Within LAK, an alpha-quartz silica(0001) slab (slab thickness = 5.5 Å) is found to have an electron affinity (EA) of 4.6 eV. Measurements on SiO2 (amorphous) find an electron affinity of 0.9 eV (300 K, approximate).